First-principles data

Formula, Space group, Method, Result
triclinic Rb2SnTe3, P-1, DFT-HSE06, calculated least direct gap 2.11 eV; calculated band gap with spin-orbit coupling 1.76 eV; density 4.04 g/cm³; energy above competing phases -12 meV/atom
tetragonal TiTaVO6, I41md, r²SCAN+U, calculated least direct gap 1.22 eV